Task: estimate the DFT-r2SCAN result for the 12 O atoms (those within 4 Å of the defect) at an O vacancy holding one H (charge +1; as H on metal; the missing O was bonded to 2 In and 2 Zn; nearest metals In at 2.0 Å, Zn at 2.2 Å, In at 2.2 Å, Zn at 2.3 Å and Ga at 3.4 Å) in amorphous InGaZnO4 of low density (5.24 g/cm³) (remark: not checked against measurements; a learned potential made the glass; without the cell's charged background, about 0.2 eV higher per unit of positive charge).
Answer: mean initial-state chemical shift in O 1s binding energy with respect to the same sites in the defect-free host 0.18 eV